Computed values

1. YIrSi2 (Cmcm): r2SCAN Bader volume averaged over Y sites 15.1 Å^3, Bader volume averaged over Ir sites 25.9 Å^3, Bader volume averaged over Si sites 15.3 Å^3
2. Hf2CuAs (P2_1/m): r2SCAN Bader volume averaged over Hf sites 15.2 Å^3, Bader volume averaged over Cu sites 17.5 Å^3, Bader volume averaged over As sites 21.6 Å^3
3. inverse Heusler Fe2NiSi: r2SCAN Bader volume averaged over Fe sites 10.5 Å^3, Bader volume averaged over Ni sites 11.2 Å^3, Bader volume averaged over Si sites 12.3 Å^3
4. Ta2Co3Zn2 (R-3m): r2SCAN Bader volume averaged over Ta sites 14.2 Å^3, Bader volume averaged over Co sites 13.5 Å^3, Bader volume averaged over Zn sites 14.3 Å^3
5. YCu3 (Pmmn): r2SCAN Bader volume averaged over Y sites 15.9 Å^3, Bader volume averaged over Cu sites 16.7 Å^3
6. Sc4TiTa3N8 (R-3m): r2SCAN Bader volume averaged over Sc sites 8.6 Å^3, Bader volume averaged over Ti sites 8.2 Å^3, Bader volume averaged over Ta sites 10.9 Å^3, Bader volume averaged over N sites 12.0 Å^3
7. Ba2Ni2Sn2N (C2/m): r2SCAN Bader volume averaged over Ba sites 28.4 Å^3, Bader volume averaged over Ni sites 17.9 Å^3, Bader volume averaged over Sn sites 32.2 Å^3, Bader volume averaged over N sites 14.2 Å^3
8. Tl2BaCaCl6 (P21/c): r2SCAN+rVV10 Bader volume averaged over Tl sites 31.7 Å^3, Bader volume averaged over Ba sites 27.0 Å^3, Bader volume averaged over Ca sites 13.0 Å^3, Bader volume averaged over Cl sites 34.5 Å^3